Within DFT-PBEsol, scandium oxysulphide (Sc2O2S) (space group I4/mmm) is found to have a computed band gap of 1.7 eV.
Within DFT (LDA), the (100) surface plane of ordered Si1.5Ge0.5C (space group I-4m2) (8.2 Å thick film) is found to have a density of states within about 0.2 eV of the Fermi level of 0.181 states/eV per atom.
Within SevenNet-l3i5 (machine-learned potential), NiCoGeSi (space group Pmc21) (remark: without LO-TO splitting) is found to have a highest zone-center phonon of 379 cm⁻¹.
Within HSEsol, the (100) surface plane of AlIn2As3 (space group I-4m2) (10.5 Å thick film) is found to have an ionization energy of 5.4 eV.